Computed values

Task: estimate the r²SCAN result for a water interstitial (H2O or 2 OH) in a-InGaZnO$_{4}$ (low density, 5.24 g cm⁻³) (charge 0, as two hydroxyls, with O bonded to Zn at 2.10 Å, Zn at 2.25 Å, In at 2.26 Å, and O bonded to Ga at 1.93 Å, Zn at 1.95 Å) (remark: a learned potential made the glass).
Answer: highest local vibrational mode frequency of the defect (harmonic, frozen host) 3748 1/cm and average Bader charge of those O atoms -1.26 e